Computed values

| Crystal | Space group | Case | Theory | Remark | Result |
|---|---|---|---|---|---|
| Al<sub>2</sub>Cu<sub>3</sub>Au | I4<sub>1</sub>/amd, #141 | (001) facet, t<sub>film</sub> = 5.7 Å | hybrid DFT (HSE06) | doubtful | DOS within ~0.2 eV of E<sub>F</sub> 0.210 states/eV per atom |
| SnSrNa<sub>2</sub>I<sub>6</sub> | R3, #146 | cesium incorporated on the sodium sublattice (site 2 of 2), site fraction 1/6 | GW (G0W0 from PBEsol) | - | computed largest E<sub>g</sub> near the Fermi energy 4.169 eV; computed E<sub>LUMO</sub> − E<sub>HOMO</sub> 4.169 eV |
| La3GaSi | P21/m | (010) surface, 7.3 Å film | DFT (PBEsol) | - | avg. NN distance r<sub>NN</sub> 2.805 Å; z<sub>max</sub> − z<sub>min</sub> of the slab's atomic positions 5.152 Å; minimum distance between any two atoms 2.463 Å |
| A15 Cr<sub>3</sub>Ge | - | platinum incorporated on the germanium sublattice, site fraction 1/8 | hybrid DFT (HSE06) | - | substitution energy 0.82 eV |
| MgCu2SiTe3S | Pc, #7 | - | DFT (PBEsol) | - | energy relative to the composition-weighted average of MgCu<sub>2</sub>SiS<sub>4</sub> and MgCu<sub>2</sub>SiTe<sub>4</sub> in their Pmn21 forms 23.27 meV atom⁻¹ |
| Ga<sub>2</sub>PAs | P4/mmm, #123 | - | MACE-MPA-0 (machine-learned potential) | - | V/N 17.8 Å3/atom |
| SnMgSb<sub>2</sub> | I-42d, #122 | calcium incorporated on the magnesium sublattice, site fraction 1/10 | DFT (r2SCAN) | - | substitution energy -0.47 eV |
| CoFCl | P2<sub>1</sub>/m, #11 | atomically thin sheet, 2-layer stack | DFT (LDA) | - | magnetic moment per atom 1.00 μB per atom |
| Ru<sub>5</sub>Mo<sub>2</sub> | R-3m, #166 | - | DFT (PBEsol) | - | bulk modulus 314 GPa |
| Hg<sub>2</sub>MgSe<sub>3</sub> | Imm2, #44 | (100) facet, t<sub>film</sub> = 8.6 Å | DFT (r2SCAN) | - | VBM depth below vacuum 5.93 eV |
| NbLa<sub>2</sub>LiO<sub>6</sub> | P2<sub>1</sub>/c, #14 | (010) facet, t<sub>film</sub> = 11.5 Å | HISS | - | computed band gap 5.52 eV |
| AlMg<sub>3</sub>Ba<sub>2</sub> | R-3m, #166 | neutral native magnesium interstitial, 24 atoms/cell | MS1 | - | DOS within ~0.4 eV of E<sub>F</sub> 0.663 states/eV per atom |
| Mg<sub>14</sub>Ge<sub>5</sub>O<sub>24</sub> | Pbam, #55 | neutral oxygen vacancy defect (site 3 of 9), 86 atoms/cell | hybrid DFT (HSE06) | - | computed largest E<sub>g</sub> near the Fermi energy 3.788 eV; computed E<sub>LUMO</sub> − E<sub>HOMO</sub> 3.788 eV |
| In<sub>4</sub>NP<sub>2</sub>As | Cm, #8 | (010) facet, t<sub>film</sub> = 8.0 Å | DFT (r2SCAN) | - | avg. NN distance r<sub>NN</sub> 2.338 Å; z<sub>max</sub> − z<sub>min</sub> of the slab's atomic positions 7.145 Å; minimum distance between any two atoms 2.079 Å |
| GaAl<sub>2</sub>WHf<sub>2</sub> | C2/m, #12 | - | MACE-MPA-0 (machine-learned potential) | - | formation energy per atom -0.36 eV per atom |
| Pt<sub>2</sub>NbMg | P4/mmm, #123 | - | PET-OMat-S (machine-learned potential) | - | G<sub>VRH</sub> 85.11 GPa; VRH Young's modulus 216.4 GPa; c<sub>11</sub> 290.3 GPa; c<sub>12</sub> 70.10 GPa; c<sub>13</sub> 118.7 GPa; c<sub>33</sub> 226.0 GPa |